Calculated properties

Si0.5Ge0.5(100)(2×1) with one H at each end of every dimer, after taking up 3.3 × 10¹⁴ HF/cm², recoil ejection of SiHF from the surface, single 5.479 eV recoil event, entire SiHF fragment knocked perpendicularly away from the surface, initially held by 2 Si–Ge bonds with its Si atom 3.13 Å lower than the highest atom, lateral cell area 1.22 nm², 0 K; r2SCAN molecular dynamics; largest displacement of any substrate atom when the SiHF fragment breaks free of the surface: 0.74 angstrom